Simulation summary

Task: estimate the PET-OMAD-S (machine-learned potential) result for the TaHfC2 (11-20) surface [R-3m, no. 166] (8.0 Å slab).
Answer: specific surface energy 3.68 J m⁻²

Q: What does PBE give for the Ca2NF (11-20) surface [R-3m, no. 166] (5.3 Å slab)?
A: The CBM depth below vacuum is 2.42 eV.

Task: estimate the HSE06@PBE result for ordered In0.5Ga0.25Al0.25N [P3m1, no. 156].
Answer: calculated largest eigenvalue gap in the neighborhood of the Fermi level 1.569 eV and calculated HOMO-LUMO energy gap ΔE_HL 1.569 eV

Task: estimate the PBE result for a neutral Co-on-Nb antisite in C15 NbCo2 [Fd-3m] (24-atom cell).
Answer: DOS near E_F (about ±0.4 eV) 1.526 states/eV per atom, spin polarization around the Fermi energy -16.07 %, net μ_spin per cell 7.916 Bohr magnetons and largest single-site spin moment (m_max) 1.289 Bohr magnetons

Q: What does PBE+D3(BJ) give for Pt3VSe8 [P-3m1, no. 164]?
A: The DOS near E_F (about ±0.4 eV) is 0.382 states/eV per atom, the spin polarization around the Fermi energy is 42.59 % and the largest single-site spin moment (m_max) is 1.636 Bohr magnetons.

Q: What does PBE+D3(BJ) give for a sheet of NiNb2S5 [Cmcm] (1 layer)?
A: The mean nearest-neighbour distance is 2.338 Å, the separation of the outermost nuclei along the surface normal is 4.067 Å, the length of lattice vector a is 3.358 Å and the b is 15.03 Å.

Q: What does SevenNet-0 (machine-learned potential) give for the neutral O(i) defect in ordered Zr0.25Ti0.75O2 [Cm, no. 8] (48-atom cell, chemical potentials of the pure elements)?
A: The energy of formation is 1.16 eV.

Task: estimate the r2SCAN result for NbWAlC [P-6m2].
Answer: length of lattice vector a 3.055 Å and c-axis lattice parameter 13.69 Å

Task: estimate the LDA result for CuTi2S4 [I41/amd] (remark: doubtful).
Answer: DOS near E_F (about ±0.4 eV) 0.476 states/eV per atom

Q: What does SevenNet-l3i5 (machine-learned potential) give for ordered Sr1.5Ca0.5ScRuO6 [R3, no. 146]?
A: The volume is 12.9 Å³ per atom.

Task: estimate the WC result for the hexagonal VSi2 (0001) surface (12.6 Å slab).
Answer: magnetic moment 0.14 μB per atom

Task: estimate the r2SCAN result for the neutral V(Au) defect (4-fold site) in Al2Au2Th [P4/nmm, no. 129] (30-atom cell, chemical potentials of the pure elements).
Answer: energy of formation 2.02 eV